Crystal, Space group, Method, Remark, Result
VMnIrPt, "Pmmm, No. 47", LDA (VWN), doubtful, "near-Fermi-level density of states (DOS, window half-width ≈ 0.2 eV) 0.635 states/eV per atom; average vF 4.184 10⁵ m/s; spin polarization P close to the Fermi level -19.86 %; maximum local spin moment 2.008 μ_B"
Ca4CoCuAg2N2, "I4/mmm, No. 139", HSE06, -, "near-Fermi-level density of states (DOS, window half-width ≈ 0.2 eV) 0.358 states/eV per atom; spin polarization P close to the Fermi level -21.39 %; maximum local spin moment 1.858 μ_B"
WPd3, "P6_3/mmc, No. 194", HSE06, -, "near-Fermi-level density of states (DOS, window half-width ≈ 0.2 eV) 0.559 states/eV per atom; Hill shear modulus 91.34 GPa; polycrystalline Young's modulus (Hill) 243.6 GPa; elastic stiffness coefficient c11 383.2 GPa; elastic stiffness coefficient c12 203.6 GPa; elastic stiffness coefficient c13 147.6 GPa"
MgAuZn, "Imma, No. 74", optB86b-vdW, -, "near-Fermi-level density of states (DOS, window half-width ≈ 0.2 eV) 0.256 states/eV per atom"